AsB, substitutional oxygen impurity at the arsenic site (OAs) in a sheet, site fraction 1/16 | DFT (PBE) (remark: doubtful: it includes the strain energy of another functional's geometry) | substitution energy 0.08 eV
CGeSn₂ (#31), substitutional boron impurity at the carbon site (BC), site fraction 1/8 | DFT (PBEsol) | substitution energy -1.23 eV
trigonal Te, substitutional antimony impurity (SbTe), site fraction 1/27 | PBE+D3(BJ) (remark: doubtful) | substitution energy -0.10 eV
Ti2WMoSi4 (Pmm2), Pb substituting for Ti (next to 6 Si, 2 Ti and 4 W), 1 in 8 | MACE-MPA-0 (machine-learned potential) | substitution energy 2.82 eV
MgZnGe2O6 (R3), Li substituting for Mg, 1 in 4 | DFT (PBE) | substitution energy 3.43 eV
As, substitutional tellurium impurity (TeAs) in a sheet, biaxial ε∥ = +2%, doping level 1 in 32 | DFT-LDA | substitution energy 0.80 eV
4H-SiC (P63mc), P substituting for C (site 2 of 2), under -1% of biaxial strain in the (0001) plane, 1 in 16 | DFT-LDA (remark: doubtful: it includes the strain energy of another functional's geometry) | substitution energy 2.97 eV
wurtzite AlN (P63mc), In substituting for Al, 1 in 18 | PET-OMat-S (machine-learned potential) | substitution energy 3.56 eV
MgO₂Zn (#8), substitutional lanthanum impurity at the magnesium site (LaMg) (site 2 of 3), site fraction 1/6 | revTPSS (remark: doubtful: it includes the strain energy of another functional's geometry) | substitution energy 0.52 eV
NbAs (I41md), Mo substituting for Nb, 1 in 18 | DFT (PBEsol) | substitution energy 0.94 eV
InGaPAs (R3m), Te substituting for As (next to 4 Ga), 1 in 8 | DFT (PBEsol) (remark: doubtful) | substitution energy 0.56 eV
Sc3InN4 (R-3m), Zn substituting for In, 1 in 4 | PET-OMAD-S (machine-learned potential) | substitution energy 0.43 eV
2H-GeSi, substitutional indium impurity at the silicon site (InSi), site fraction 1/18 | DFT-LDA (remark: doubtful: it includes the strain energy of another functional's geometry) | substitution energy 0.72 eV
GeSi2N4 (Imma), O substituting for N (next to 1 Ge and 3 Si), 1 in 16 | r2SCAN meta-GGA | substitution energy -0.43 eV
HfZrTi2O8 (Pmm2), P substituting for O (site 4 of 8), 1 in 16 | DFT (PBEsol) (remark: doubtful: it includes the strain energy of another functional's geometry) | substitution energy 8.43 eV
In₂N₄ScY (#160), substitutional zirconium impurity at the yttrium site (ZrY), site fraction 1/4 | DFT (PBE) (remark: doubtful: it includes the strain energy of another functional's geometry) | substitution energy 0.10 eV